Calculations on gaseous LaMe3 (name: trimethyllanthanum) with binary-encounter-Bethe (BEB) theory on G0W0 levels//ωB97X-D3(BJ) (remark: not checked against measurements) yield a total ionisation cross section σ_ion for 10 eV electrons of 1.17 Å², a total ionisation cross section σ_ion for 12 eV electrons of 2.47 Å², a total ionisation cross section σ_ion for 15 eV electrons of 5.17 Å², a total ionisation cross section σ_ion for 20 eV electrons of 9.17 Å², a total ionisation cross section σ_ion for 30 eV electrons of 14.3 Å² and a total ionisation cross section σ_ion for 50 eV electrons of 17.8 Å².